Computed values

r2SCAN meta-GGA run on Pb3P4O13 in P-1 finished: hole mass along an axis tilted 15° from [011] = 2.6 m0, hole mass along an axis tilted 24° from [110] = 4.6 m0, effective mass of holes at 23° to the bc-plane normal = 12 m0